DFT results

According to r2SCAN, Y_{Hf} in a sheet of Hf3S4Se2 (1 in 12) (remark: doubtful) has a work function Φ of 6.6 eV.
According to r2SCAN, the (110) surface of vanadium tantalum niobium carbide VTaNbC3 (#107) (8.7 Å film) has a work function Φ of 3.7 eV.
At the optB88-vdW level, the (100) surface of Ba-Ir-Pt-Ga compound BaIrPtGa2 (#129) (10.9 Å film) shows a work function Φ of 3.2 eV.
According to HSE06, the (11-20) surface of Pt7Ni2 (P-31m) (9.4 Å film) has a work function Φ of 5.1 eV.